Computed values

We ran transition-state theory on r2SCAN+rVV10 on the reaction Hf(NMe2)4 → C8H23HfN4* + H* (by C-H scission; Hf(NMe2)4 = tetrakis(dimethylamido)hafnium) at a full inhibitor layer of methoxytrimethylsilane (bound by SiMe3(OMe) → SiC4H11O* + ½ H2; 2.5 per nm²), less one molecule per cell, on bare ruthenium(0001) (lateral cell area 1.57 nm², under 10 Pa of gas) (remark: not checked against measurements; a higher saddle may lie on the way; an unconfirmed saddle; no path to this product was searched; the inhibitors move aside, over an unknown barrier; with estimated vibrations) and found that its log10(k_−1/s⁻¹) for the reverse step at 250 °C is 6.1.

When the reaction Ru(cymene)(chd) → RuC16H20* + H* + H* (in which further bonds part too; Ru(cymene)(chd) = (1,3-cyclohexadiene)(p-cymene)ruthenium) on bare tungsten(110) (lateral cell area 1.13 nm², under 10 Pa of gas) is calculated with transition-state theory on r2SCAN+rVV10 (remark: this method missed its lab check on sticking probabilities; from a constrained structure, not a true saddle; other bonds change too; with estimated vibrations), the log10(k_−1/s⁻¹) for the reverse step at 250 °C is -20.2.